Calculated properties

Formula; System; Theory; Remark; Magnitude of the negative IR difference peak per cell, as the intensity of one line of equal height [km/mol]
bare Ru(0001); loss peak (mostly the umbrella of CH3 bonded to Si) in the infrared difference spectrum (after less before, reacting groups only, field normal to the surface, 20 cm-1 line width) of the step Cl* + SiMe3* → SiMe3Cl (earlier: SiMe3Cl dissociates at its bond to Cl), 1.0 nm² cell; r2SCAN+rVV10; "not checked against measurements; the product may have lower forms"; 1.5
amorphous SiO2 with 4.1 OH per nm²; loss peak (mostly the antisymmetric deformation of CH3 bonded to N) in the infrared difference spectrum (after less before, reacting groups only, field normal to the surface, 20 cm-1 line width) of the step O-H* + (O)2Hf(C5H5)(NMe2)* → (O)3Hf(C5H5)* + HNMe2 (earlier: HfCp(NMe2)3 binds at O-H and loses NMe2 as HNMe2, then the grafted group loses NMe2 as HNMe2 to another O-H), 1.5 nm² cell; r2SCAN+rVV10; "not checked against measurements; one small patch, and a learned potential made the glass; the product may have lower forms"; 13
hydroxylated α-Al2O3(1-102) (4.1 terminal OH/nm², 4.1 bridging OH/nm²); loss peak (mostly the O-H stretch of OH bonded to Al) in the infrared difference spectrum (after less before, reacting groups only, field normal to the surface, 20 cm-1 line width) of the step O-H* + SiMe3(NMe2) → O-SiMe3* + HNMe2, slab model with a cell area of 1.2 nm²; r2SCAN+rVV10; "not checked against measurements; the product may have lower forms"; 16
(110)-oriented germanium with hydrogen surface termination outside the reaction site; loss peak (mostly the Ge-H stretch of GeH bonded to three Ge) in the infrared difference spectrum (after less before, reacting groups only, field normal to the surface, 20 cm-1 line width) of the step SiH4(g) → SiH3* + H* (at two bonded surface atoms (bare Ge and bare Ge)), slab model with a cell area of 1.4 nm²; r2SCAN+rVV10; "not checked against measurements; the product may have lower forms"; 17
β-Si3N4(0001) surface terminated with 6.0 NH2 and 6.0 NH per nm²; "loss peak (mostly the N-H stretch of hydrogen-bonded NH2 bonded to Si; the higher in wavenumber of 2 such) in the infrared difference spectrum (after less before, reacting groups only, field normal to the surface, 20 cm-1 line width) of the step N-H* + N-Hf(NH2)3* → (N)2Hf(NH2)2* + NH3 (earlier: HfCl4 binds at N-H and loses Cl as HCl, then NH3 replaces the grafted group's Cl with NH2, releasing HCl (three times)), slab model with a cell area of 1.5 nm²"; r2SCAN+rVV10; "not checked against measurements; the product may have lower forms"; 27
amorphous HfO2 with 6.7 OH/nm²; loss peak (mostly the bend of OH bonded to two Hf) in the infrared difference spectrum (after less before, reacting groups only, field normal to the surface, 20 cm-1 line width) of the step O-H* + O-HfCl3* → (O)2HfCl2* + HCl (earlier: HfCl4 binds at O-H and loses Cl as HCl), slab model with a cell area of 1.2 nm²; r2SCAN+rVV10; "not checked against measurements; one small patch, and a learned potential made the glass; the product may have lower forms"; 5.1
clean Ir(111); loss peak (mostly the Si-H stretch of SiH bonded to Cl and two Ir) in the infrared difference spectrum (after less before, reacting groups only, field normal to the surface, 20 cm-1 line width) of the step SiH2Cl* → SiH2* + Cl* (earlier: SiH2Cl2 dissociates at its bond to Cl), slab model with a cell area of 1.0 nm²; r2SCAN+rVV10; "not checked against measurements; one H had left the Si atom beforehand, which the equation doesn't show; the product may have lower forms"; 8.3
amorphous InGaZnO4 with 6.9 OH/nm²; "loss peak (mostly the Si-H stretch of SiH2 bonded to N and O; the lower in wavenumber of 2 such) in the infrared difference spectrum (after less before, reacting groups only, field normal to the surface, 20 cm-1 line width) of the step O-SiH2(NHtBu)* + H2O → O-SiH2(OH)* + tBuNH2 (earlier: SiH2(NHtBu)2 binds at O-H and loses NHtBu as tBuNH2), slab model with a cell area of 1.2 nm²"; r2SCAN+rVV10; "not checked against measurements; one small patch, and a learned potential made the glass; the product may have lower forms"; 33
bare Mo(110); "loss peak (mostly the C-H stretch of CH3 bonded to N; the higher in wavenumber of 2 such) in the infrared difference spectrum (after less before, reacting groups only, field normal to the surface, 20 cm-1 line width) of the step NMe2* → NMe* + CH3* (earlier: NMe2 is adsorbed alone), 1.1 nm² cell"; r2SCAN+rVV10; "not checked against measurements; the product may have lower forms"; 52
otherwise H-covered Si(110); loss peak (mostly the Si-H stretch of SiH2 bonded to Cl and Si) in the infrared difference spectrum (after less before, reacting groups only, field normal to the surface, 20 cm-1 line width) of the step SiH2Cl* → SiH* + HCl(g) (at two bonded surface atoms (Si-SiH2Cl and Si-H)), 1.3 nm² cell; r2SCAN+rVV10; "not checked against measurements; the product may have lower forms"; 3.1